First-principles data

WS₃ (tungsten trisulfide) (P2₁/m) by r²SCAN+rVV10 => formation energy from the elements -0.41 eV atom⁻¹
Be₇P₂Se₄ (P6₃/mmc) by r²SCAN+rVV10 => formation energy from the elements -0.65 eV atom⁻¹